stannite Cu$_{2}$CdSnS$_{4}$ (I$\bar{4}$2m)
functional: vdW-DF-cx
E$_{f}$: -0.5 eV per atom

BeCu$_{4}$S$_{4}$Te (R3m)
functional: PET-OMAD-S (machine-learned potential)
E$_{f}$: -0.3 eV per atom

K4H3Br (Pmmm)
functional: vdW-DF3-opt2
E$_{f}$: -0.7 eV per atom

intermetallic SrLi$_{2}$PtPb (I4mm)
functional: MACE-MPA-0 (machine-learned potential)
E$_{f}$: -0.5 eV per atom

AgZn$_{2}$BO$_{4}$ (I$\bar{4}$2m)
functional: RPA@r2SCAN
E$_{f}$: -1.7 eV per atom

PbGeSi$_{4}$ (P3m1)
functional: DFT (r2SCAN)
E$_{f}$: 0.2 eV per atom

Ag5Sn (R32)
functional: DFT (PBEsol)
E$_{f}$: 0.0 eV per atom

hafnium magnesium boride (HfMgB$_{4}$) (P6/mmm), superlattice with 1/1 periodicity
functional: AM05
E$_{f}$: -0.6 eV per atom

intermetallic NbMoPt$_{6}$ (P$\bar{6}$m2)
functional: DFT-LDA
remark: doubtful: it includes the strain energy of another functional's geometry
E$_{f}$: -0.5 eV per atom

Sc$_{4}$SeS$_{3}$Cl$_{4}$ (Fmm2)
functional: PET-OMat-S+D3(BJ) (machine-learned potential)
E$_{f}$: -2.2 eV per atom

potassium indium chloride (K$_{2}$InCl$_{5}$) (C2)
functional: mBEEF
E$_{f}$: -1.8 eV per atom

V4GaSn (P4/mmm)
functional: hybrid DFT (HSE06)
E$_{f}$: -0.2 eV per atom

intermetallic Mg$_{2}$WAu$_{3}$ (P4/mmm)
functional: WC
remark: doubtful: it includes the strain energy of another functional's geometry
E$_{f}$: -0.2 eV per atom

ordered GeSe$_{1.5}$S$_{0.5}$ (Fmm2)
functional: DFT-LDA
remark: doubtful: it includes the strain energy of another functional's geometry
E$_{f}$: -0.1 eV per atom

calcium magnesium telluride (Ca$_{4}$MgTe$_{5}$) (Immm)
functional: DFT-LDA
E$_{f}$: -1.6 eV per atom

sodium gold copper selenide (Na$_{2}$AuCuSe$_{2}$) (C2/m)
functional: SevenNet-0 (machine-learned potential)
E$_{f}$: -0.6 eV per atom